First-principles data

- In-Zn-O in the amorphous phase (In:Zn at. ratio 1:1), Zn atom (bonded to 4 O; 2.82 Å from the defect) at interstitial H (charge -1; as a hydroxyl; nearest metals In at 2.5 Å, In at 2.5 Å, In at 2.7 Å, Zn at 2.8 Å and In at 2.9 Å): LAK on r2SCAN geometries (remark: such values missed their lab check; a learned potential made the glass; it may ionize in a larger cell; metals trap two of the electrons, and in HSE06 such forms are almost never as stable as charge +1; the sign means little, as η is near 1) quadrupole coupling C_Q of ⁶⁷Zn 18.8 MHz